DFT results

We ran r2SCAN+rVV10 on a 5-layer stack of BN in Ab Bc Cb Ba Ab stacking (stacking sequence read from the bottom up, capital letters denote anions) (remark: not checked against measurements) and found that its average electrostatic potential at the atoms of layer 5 relative to those of layer 4 (layers numbered from the bottom) is -22.4 mV and its 2D electron density gained by layer 5 from layer 4 beneath it is 0.17 ×10¹² cm⁻². We ran r2SCAN+rVV10 on a 5-layer stack of MoS2 in AbA CaC AbA BcB CbC stacking (stacking sequence read from the bottom up, capital letters denote anions) (remark: not checked against measurements) and found that its average electrostatic potential at the atoms of layer 5 relative to those of layer 4 (layers numbered from the bottom) is -8.7 mV and its 2D electron density gained by layer 5 from layer 4 beneath it is 0.05 ×10¹² cm⁻². When a 5-layer stack of WS2 in AbA BcB CaC AbA BaB stacking (sites lettered from the bottom, anions in capitals) is calculated with r2SCAN+rVV10 (remark: not checked against measurements), the average electrostatic potential at the atoms of layer 5 relative to those of layer 4 (layers numbered from the bottom) is -7.5 mV and the 2D electron density gained by layer 5 from layer 4 beneath it is 0.05 ×10¹² cm⁻². We ran r2SCAN+rVV10 on a 5-layer stack of WSe2 in AbA BcB CaC AcA BaB stacking (stacking sequence read from the bottom up, capital letters denote anions) (remark: not checked against measurements) and found that its average electrostatic potential at the atoms of layer 5 relative to those of layer 4 (layers numbered from the bottom) is 39.7 mV and its 2D electron density gained by layer 5 from layer 4 beneath it is -1.34 ×10¹² cm⁻².